the reaction Ru(CH2CHCHCH2)(PhEt)* → Ru(CH2CHCHCH2)* + PhEt* on Ru(10-15) precovered with 11.8 H per nm² (1.69 nm² cell, PhEt: ethylbenzene) was studied in harmonic transition-state theory on r2SCAN+rVV10//rev-vdW-DF2 (remark: the same calculation in rev-vdW-DF2 missed its lab check on clean surfaces' barriers; may be too fast, as any rise to the separated fragments isn't counted), where its log₁₀ of the reaction probability per gas-surface collision at 300 °C, without blocking by the layer equals 0.0.

Within harmonic transition-state theory on rev-vdW-DF2, the reaction Rh(acac)(cod)* → Rh(cod)* + acac* on Rh(111) precovered with 7.6 O per nm² (1.57 nm² cell, acac: acetylacetonate, cod: 1,5-cyclooctadiene) (remark: this method missed its lab check on clean surfaces' barriers; the layer has a lower arrangement that the search missed; the layer rearranges into a higher form than its reference, and a lower one may exist; the search may have missed a lower arrangement of the layer; may be too fast, as any rise to the separated fragments isn't counted) is found to have a log₁₀ of the reaction probability per gas-surface collision at 300 °C, without blocking by the layer of -0.3.

Within harmonic transition-state theory on optB88-vdW//rev-vdW-DF2, the reaction Co(iPr-amd)2* → Co(CH3CH(CH3)NC(CH3)NC(CH3)CH3)(iPr-amd)* + H* on Co/Si-terminated CoSi(100) precovered with 5.1 Cl per nm² (1.56 nm² cell, iPr-amd: N,N'-diisopropylacetamidinate) (remark: the same calculation in rev-vdW-DF2 missed its lab check on clean surfaces' barriers; any barrier to entering the layer is left out; may be too fast, as any rise to the separated fragments isn't counted) is found to have a log₁₀ of the reaction probability per gas-surface collision at 300 °C, without blocking by the layer of 0.0.

Within harmonic transition-state theory on RPBE//rev-vdW-DF2, the elementary step *NH₃ → *NH₂ + *H on Ir(211) in the presence of 1.6 adsorbed MeCp per nm² (supercell area of 1.82 nm²) (remark: any barrier to entering the layer is left out) is found to have a log₁₀ of the reaction probability per gas-surface collision at 300 °C, without blocking by the layer of -4.5.

Within harmonic transition-state theory on RPBE//rev-vdW-DF2, CH₃CH₂I* decomposition to C₂H₅* + I* over Mo(110) in the presence of coadsorbed ethylcyclopentadienyl (EtCp) at 2.3 nm⁻² (supercell area of 1.75 nm²) (remark: the barrier may be too high, as the path starts above the reactants' lowest state; the barrier may be too low, as DFT didn't follow the whole path; any barrier to entering the layer is left out) is found to have a log₁₀ of the reaction probability per gas-surface collision at 300 °C, without blocking by the layer of -12.7.

the reaction Ni(CH2CHCH2)(Cp)* → Ni(Cp)* + CH2CHCH2* on Ni-terminated δ-Ni2Si(100) (axes b < a < c) precovered with 2.9 N(CH3)2 per nm² (supercell area of 1.05 nm²) was studied in harmonic transition-state theory on optB88-vdW//rev-vdW-DF2 (remark: the same calculation in rev-vdW-DF2 missed its lab check on clean surfaces' barriers; the surface itself rearranges; the layer rearranges into a higher form than its reference, and a lower one may exist; may be too fast, as any rise to the separated fragments isn't counted), where its log₁₀ of the reaction probability per gas-surface collision at 300 °C, without blocking by the layer equals -0.7.

the reaction SiH3Cl* → SiH3* + Cl* on Si-terminated CoSi2(111) precovered with 2.7 Me-amd per nm² (1.49 nm² cell, Me-amd: N,N'-dimethylacetamidinate) was studied in harmonic transition-state theory on r2SCAN+rVV10//rev-vdW-DF2 (remark: the same calculation in rev-vdW-DF2 missed its lab check on clean surfaces' barriers; the layer has a lower arrangement that the search missed; any barrier to entering the layer is left out; the saddle is mainly another motion than the bond's breaking), where its log₁₀ of the reaction probability per gas-surface collision at 300 °C, without blocking by the layer equals -6.4.